The (1 0 0) face of Bi3 S6 Sb1 (space group #36) (10.9 Å thick film) was studied in N12 (remark: doubtful: the cells may differ in a second way, such as a distortion that only some of them made, so their differences needn't come from the stated change), where its E_vac − E_VBM equals 5.03 eV. Within r2SCAN+D3(BJ)-ATM, Ru(Ta) in strontium yttrium tantalate (space group #14) (1-in-4 replacement) (remark: doubtful: differences from other cells or methods may come from unequal k-meshes, smearings or other settings) is found to have a maximum local spin moment of 1.806 μB. Within r2SCAN+rVV10, Cu7 Ni2 (space group #162) is found to have an enthalpy of formation of 0.02 eV atom⁻¹. Within r2SCAN+D3(BJ)-ATM, Ag(i)[0] in Ag4 La1 Mg5 (space group #123) (40-atom simulation cell) is found to have a density of electronic states g(E) within roughly 0.4 eV on either side of the Fermi level of 0.371 states/eV per atom. Re substituting for S (site 1 of 3) in Cu2C3S3 (space group P-1) (1 in 12) was studied in DFT-r2SCAN, where its density of electronic states g(E) within roughly 0.4 eV on either side of the Fermi level equals 0.288 states/eV per atom. Within PET-OMat-S (machine-learned potential), Mg3 Sr4 Zn2 (space group #12) (remark: without LO-TO splitting) is found to have a highest phonon wavenumber at q = 0 (without LO–TO splitting) of 211 cm⁻¹. Li(i)[0] in As1 B7 P4 Sb2 (space group #8) (relative to the pure elements, supercell of 42 atoms) was studied in DFT-HSE06 (remark: doubtful: it includes the strain energy of another functional's geometry), where its formation enthalpy equals 1.64 eV. Within DFT-PBEsol, LaGa6 (space group P4/nbm) is found to have an atomic volume of 19.6 A^3/atom. Within DFT-PBEsol, Co1 Mo1 Ru1 Ti3 (space group #99) is found to have a density of electronic states g(E) within roughly 0.4 eV on either side of the Fermi level of 0.789 states/eV per atom. Within PET-OMat-S (machine-learned potential), Ge(Si) (next to 7 Hf, 1 Ni and 1 Si) in Hf3 Ni1 Si3 (space group #12) (1-in-18 replacement) is found to have a substitutional energy of 0.43 eV. ordered Sn0.125Si0.875C (space group #5) was studied in mBEEF, where its calculated maximum bandgap in the neighbourhood of the Fermi energy equals 1.938 eV and its calculated electronic gap between occupied and empty levels equals 1.938 eV. Pb(Sn) (site 2 of 2) in ordered Sn0.5Ge0.5O2 (space group #47) (1-in-6 replacement) was studied in DFT (LDA), where its calculated maximum bandgap in the neighbourhood of the Fermi energy equals 0.320 eV and its calculated electronic gap between occupied and empty levels equals 0.320 eV. Within DFT-r2SCAN, the (001) surface of SrReF6 (space group Fm-3m) (13.0 Å film) is found to have a calculated band-gap energy of 2.18 eV. Within vdW-DF2, Al3 O2 S1 Y9 (space group #164) is found to have an atomic volume of 24.1 A^3/atom. Within GAM, Al(Sr)[0] in Al1 N3 Si1 Sr1 (space group #4) (relative to the pure elements, supercell of 48 atoms) (remark: doubtful: it includes the strain energy of another functional's geometry) is found to have a formation enthalpy of 2.58 eV. Within DFT-PBEsol, the (0 0 1) face of N1 Sc2 Zn1 (space group #63) (6.6 Å thick film) is found to have a density of electronic states g(E) within roughly 0.2 eV on either side of the Fermi level of 0.871 states/eV per atom.